Calculated properties

r²SCAN+rVV10 gives K3Mn2USe6 (C2/m) a Mn local moment of 4.44 μ_B and a U local moment of 1.53 μ_B.
r²SCAN predicts that Pd3Pt2Ag (No. 123) has a Pt local moment of 0.30 μ_B.
r²SCAN gives V2MnFe (P4/mmm) a V local moment of -1.86 μ_B, a Mn local moment of 2.90 μ_B and a Fe local moment of 2.65 μ_B.
r²SCAN gives NbNi5Pt6 (No. 65) a Nb local moment of -0.13 μ_B.
r²SCAN+U predicts that Ni2MnF6 (P-31m) has a Ni local moment of -1.74 μ_B, a Mn local moment of 4.29 μ_B and a F local moment of -0.04 μ_B.
r²SCAN gives Cr3Mn (P4/mmm) a Mn local moment of 3.60 μ_B.
r²SCAN predicts that Mn2FeAl (No. 99) has a Fe local moment of 2.76 μ_B.
r²SCAN gives CrAsS (No. 29) a Cr local moment of 2.85 μ_B, an As local moment of -0.11 μ_B and a S local moment of -0.06 μ_B.
r²SCAN gives SrCa2PuO6 (No. 146) a Pu local moment of 2.07 μ_B.
r²SCAN+rVV10 predicts that Fr2LiYbCl6 (No. 225) has an Yb local moment of 0.88 μ_B.
r²SCAN gives CoNi2Rh (I-4m2) a Co local moment of 2.16 μ_B and a Rh local moment of 0.90 μ_B.
r²SCAN gives K6RhF12 (P-1) a Rh local moment of 0.59 μ_B.
r²SCAN gives MnCrVSe4 (No. 8) a Mn local moment of 4.14 μ_B, a Cr local moment of 3.19 μ_B and a V local moment of 2.07 μ_B.
r²SCAN predicts that FePd6Cu2 (No. 69) has a Fe local moment of 3.55 μ_B and a Cu local moment of 0.05 μ_B.
r²SCAN gives PuFeZn2H8 (No. 164) a Pu local moment of 4.78 μ_B and a Fe local moment of 0.31 μ_B.
r²SCAN+U predicts that KEuCu2F8 (No. 97) has a Eu local moment of 5.93 μ_B, a Cu local moment of 0.79 μ_B and a F local moment of 0.04 μ_B.
r²SCAN gives CaCu(CO3)2 (No. 2) a Cu local moment of 0.71 μ_B.
r²SCAN predicts that VCrCoGa (No. 216) has a V local moment of -1.18 μ_B, a Cr local moment of 2.16 μ_B and a Co local moment of -0.06 μ_B.
r²SCAN+rVV10 gives Fr2AmBr4 (I4/mmm) an Am local moment of 6.56 μ_B.
r²SCAN+U predicts that KCaPuBr6 (No. 163) has a Pu local moment of 4.81 μ_B.
r²SCAN predicts that CrMnAs2 (No. 58) has a Cr local moment of 3.03 μ_B, a Mn local moment of 3.74 μ_B and an As local moment of -0.19 μ_B.
r²SCAN predicts that PtF3 (R-3) has a F local moment of 0.06 μ_B.
r²SCAN+U+rVV10 gives CsMgMn2I8 (No. 148) a Mn local moment of 4.44 μ_B.
r²SCAN+U gives Ni2CoTi3(PO4)6 (No. 1) a Co local moment of -2.60 μ_B.
r²SCAN+U predicts that BaCeCl5 (No. 15) has a Ce local moment of 0.99 μ_B.
r²SCAN+rVV10 gives LiBaPaSe3 (P21/m) a Pa local moment of 1.28 μ_B.
r²SCAN+U+rVV10 gives K2MnVBr6 (No. 14) a Mn local moment of 4.56 μ_B and a V local moment of 2.63 μ_B.
r²SCAN+rVV10 predicts that CsGdNb6Cl18 (No. 146) has a Gd local moment of 6.94 μ_B.
r²SCAN gives EuRuGe (No. 129) a Eu local moment of 6.80 μ_B and a Ru local moment of -0.11 μ_B.
r²SCAN+U gives RbPuMo2O8 (No. 164) a Pu local moment of 4.37 μ_B.
r²SCAN gives VFeCoRh (No. 119) a V local moment of -1.33 μ_B, a Fe local moment of 2.87 μ_B, a Co local moment of 1.81 μ_B and a Rh local moment of 0.37 μ_B.
r²SCAN+U gives LiScVF6 (P42nm) a V local moment of 2.27 μ_B.